At the HISS level, ordered Mg0.25Hg0.5Cd0.25Te in I-42m shows a calculated band gap by HISS of 1.35 eV and a calculated excess of the least direct gap over the band gap by HISS of 0.00 eV.